Task: estimate the r2SCAN meta-GGA result for ordered Fe$_{3}$Sn$_{0.5}$Ge$_{0.5}$ [No. 123].
Answer: μ0H_a (r2SCAN, self-consistent) 1.7 T, self-consistent magnetic hardness factor κ at the r2SCAN level 0.70, self-consistent r2SCAN energy-product limit 600 kJ/m³ and r2SCAN saturation magnetization μ_0M_s 1.74 T

Task: estimate the r2SCAN meta-GGA result for Fe5SiB2 [I4/mcm].
Answer: μ0H_a (r2SCAN, self-consistent) -0.7 T, self-consistent magnetic hardness factor κ at the r2SCAN level 0.00, self-consistent r2SCAN energy-product limit 0 kJ/m³ and r2SCAN saturation magnetization μ_0M_s 1.67 T